| Compound | Space group | Method | Result | observed |
|---|---|---|---|---|
| ordered Ta0.25Nb0.75N | P3m1 | r2SCAN meta-GGA | near-Fermi-level density of states (DOS, window half-width ≈ 0.2 eV) 0.516 states/eV per atom | - |
| hexagonal diamond Sn | - | DFT (PBEsol) | Hill shear modulus 22.89 GPa; Hill-averaged Young's modulus 58.19 GPa; elastic tensor component C11 75.96 GPa; elastic tensor component C12 29.34 GPa; elastic tensor component C13 20.63 GPa; elastic tensor component C33 88.16 GPa | Sn (I41/amd): Young's modulus = 54.3 GPa (polycrystal, 291 K, cast, static or longitudinal vibrations); Sn (tetragonal, I41/amd): shear modulus = 20.4 GPa (polycrystal) |